## RbMgCrBr6 (space group P312)
M08-HX results
net magnetization: 0.33 μ_B/atom

## Al3B4Sb5As2 (space group Imm2)
PET-OMAD-S (machine-learned potential) results
remark: without LO-TO splitting
ω_max(Γ): 595 1/cm